{"compound": "Ca3BN3", "space_group": "No. 123", "system": "gap: HSE06, wavelength: 589, thickness: 500", "method": "an independent-particle absorption spectrum (r2SCAN, shifted to HSE06's gap)", "calculated offset of the absorption edge above E_g [eV]": 0.92, "real refractive index (589 nm)": 2.40, "birefringence at a wavelength of 589 nm": 0.497}
{"compound": "Nb2Ba5O10", "space_group": "No. 5", "system": "gap: HSE06, wavelength: 589, thickness: 500", "method": "an independent-particle absorption spectrum (r2SCAN, shifted to HSE06's gap)", "calculated offset of the absorption edge above E_g [eV]": 0.29, "real refractive index (589 nm)": 2.11, "birefringence at a wavelength of 589 nm": 0.011}
{"compound": "Ge3SiO8", "space_group": "No. 14", "system": "gap: HSE06, wavelength: 589, thickness: 500", "method": "an independent-particle absorption spectrum (r2SCAN, shifted to HSE06's gap)", "calculated offset of the absorption edge above E_g [eV]": 0.86, "real refractive index (589 nm)": 1.89, "birefringence at a wavelength of 589 nm": 0.082}
{"compound": "AlScCO", "space_group": "No. 186", "system": "gap: HSE06, wavelength: 589, thickness: 500", "method": "an independent-particle absorption spectrum (r2SCAN+rVV10, shifted to HSE06's gap)", "calculated offset of the absorption edge above E_g [eV]": 1.31, "spread in the absorption edge across light polarizations [eV]": 0.16, "optical absorption coefficient α at 589 nm [per μm]": 0.00, "photovoltaic efficiency limit for an absorber thickness of 500 nm [%]": 0.7, "real refractive index (589 nm)": 2.72, "birefringence at a wavelength of 589 nm": 0.295}
{"compound": "ilmenite NaBiO3", "space_group": "R-3", "system": "gap: HSE06, wavelength: 589, thickness: 500", "method": "an independent-particle absorption spectrum (r2SCAN, shifted to HSE06's gap)", "calculated offset of the absorption edge above E_g [eV]": 0.22, "spread in the absorption edge across light polarizations [eV]": 0.15, "optical absorption coefficient α at 589 nm [per μm]": 0.00, "photovoltaic efficiency limit for an absorber thickness of 500 nm [%]": 5.9, "real refractive index (589 nm)": 2.12, "birefringence at a wavelength of 589 nm": 0.109}
{"compound": "Al3In2Cu5O10", "space_group": "No. 2", "system": "gap: HSE06, wavelength: 589, thickness: 500", "method": "an independent-particle absorption spectrum (r2SCAN, shifted to HSE06's gap)", "calculated offset of the absorption edge above E_g [eV]": 1.42, "real refractive index (589 nm)": 2.21, "birefringence at a wavelength of 589 nm": 0.294}
{"compound": "AlYO3", "space_group": "No. 167", "system": "gap: HSE06, wavelength: 589, thickness: 500", "method": "an independent-particle absorption spectrum (r2SCAN, shifted to HSE06's gap)", "calculated offset of the absorption edge above E_g [eV]": 0.45, "real refractive index (589 nm)": 1.95, "birefringence at a wavelength of 589 nm": 0.046, "measured": "AlYO3 (Pnma): size of the birefringence 0.017 (single crystal, at 589 nm); AlYO3 (perovskite): refractive index 1.94 (emission peak 347 nm)"}
{"compound": "AlGaSiO5", "space_group": "No. 2", "system": "gap: G0W0, wavelength: 589, thickness: 500", "method": "an independent-particle absorption spectrum (r2SCAN, shifted to G0W0's gap)", "calculated offset of the absorption edge above E_g [eV]": 0.45, "real refractive index (589 nm)": 1.69, "birefringence at a wavelength of 589 nm": 0.026}
{"compound": "HfSi2PoO8", "space_group": "I-4m2", "system": "gap: HSE06, wavelength: 589, thickness: 500", "method": "an independent-particle absorption spectrum (r2SCAN, shifted to HSE06's gap)", "calculated offset of the absorption edge above E_g [eV]": 0.02, "spread in the absorption edge across light polarizations [eV]": 0.47, "optical absorption coefficient α at 589 nm [per μm]": 0.00, "photovoltaic efficiency limit for an absorber thickness of 500 nm [%]": 0.0, "real refractive index (589 nm)": 2.04, "birefringence at a wavelength of 589 nm": 0.052}
{"compound": "Li2CaO2", "space_group": "P-3m1", "system": "gap: G0W0, wavelength: 193, thickness: 500", "method": "an independent-particle absorption spectrum (r2SCAN, shifted to G0W0's gap)", "calculated offset of the absorption edge above E_g [eV]": 0.01, "real refractive index (193 nm)": 1.93, "birefringence at a wavelength of 193 nm": 0.011}
{"compound": "Li2O", "space_group": "No. 225", "system": "gap: G0W0, wavelength: 589, thickness: 500", "method": "an independent-particle absorption spectrum (r2SCAN, shifted to G0W0's gap)", "calculated offset of the absorption edge above E_g [eV]": 0.52, "spread in the absorption edge across light polarizations [eV]": 0.00, "optical absorption coefficient α at 589 nm [per μm]": 0.00, "photovoltaic efficiency limit for an absorber thickness of 500 nm [%]": 0.0, "Abbe number": 73.8}
{"compound": "HfTb2N2S2", "space_group": "No. 64", "system": "gap: HSE06, wavelength: 589, thickness: 500", "method": "an independent-particle absorption spectrum (r2SCAN, shifted to HSE06's gap)", "remark": "4f levels left out", "calculated offset of the absorption edge above E_g [eV]": 0.61, "real refractive index (589 nm)": 2.81, "birefringence at a wavelength of 589 nm": 0.090}
{"compound": "GaCuCl4", "space_group": "No. 112", "system": "gap: HSE06, wavelength: 193, thickness: 500", "method": "an independent-particle absorption spectrum (r2SCAN, shifted to HSE06's gap)", "calculated offset of the absorption edge above E_g [eV]": 0.12, "real refractive index (193 nm)": 1.58, "birefringence at a wavelength of 193 nm": 0.008}
{"compound": "CrVO4-type InPO4", "system": "gap: HSE06, wavelength: 589, thickness: 500", "method": "an independent-particle absorption spectrum (r2SCAN, shifted to HSE06's gap)", "calculated offset of the absorption edge above E_g [eV]": 1.74, "real refractive index (589 nm)": 1.72, "birefringence at a wavelength of 589 nm": 0.048, "measured": "refractive index 1.623 (orthorhombic, greatest principal value)"}
{"compound": "Cd2PO5H", "space_group": "No. 2", "system": "gap: HSE06, wavelength: 589, thickness: 500", "method": "an independent-particle absorption spectrum (r2SCAN+rVV10, shifted to HSE06's gap)", "calculated offset of the absorption edge above E_g [eV]": 0.71, "spread in the absorption edge across light polarizations [eV]": 0.55, "optical absorption coefficient α at 589 nm [per μm]": 0.00, "photovoltaic efficiency limit for an absorber thickness of 500 nm [%]": 0.0, "real refractive index (589 nm)": 1.72, "birefringence at a wavelength of 589 nm": 0.040}
{"compound": "wurtzite BAs", "space_group": "No. 186", "system": "gap: HSE06, wavelength: 589, thickness: 500", "method": "an independent-particle absorption spectrum (r2SCAN, shifted to HSE06's gap)", "calculated offset of the absorption edge above E_g [eV]": 1.79, "spread in the absorption edge across light polarizations [eV]": 0.27, "optical absorption coefficient α at 589 nm [per μm]": 0.00, "photovoltaic efficiency limit for an absorber thickness of 500 nm [%]": 0.5, "real refractive index (589 nm)": 3.07, "birefringence at a wavelength of 589 nm": 0.109, "measured": "BAs (zincblende, F-43m): refractive index 3.29 (298 K)"}